DFT results

Compound	System	Method	Bader atomic charge q(Ru) in the electronic ground state [e]	Final-state Bader charge of Ru, including the core-hole charge [e]
Ru(0001) slab with an ordered (2×2) overlayer of O adatoms in threefold hcp positions (¼ monolayer)	surface Ru atom (bonded to 9 Ru, and to N of the adsorbate; 1.1 Å below the adsorbate-free surface's top heavy atom) beside intact adsorbed pyridine, coverage 0.99 × 10¹⁴ cm⁻²	r²SCAN on r²SCAN+rVV10 geometries	0.14	-0.15